{"formula": "O interstitial near the SiO2/4H-SiC(1-100) interface", "case": "4H-SiC side of interface 2, 1.8 Å deep, C_1Si_1 in the +2 state, Si_3 in the -2 state", "xc": "TASK", "remark": "one site in one model; shallow levels aren't counted; includes a wider rearrangement of the stack; the defect moves or rebonds away from this site", "charge state stable throughout the bandgap of 4H-SiC [e]": 0.00}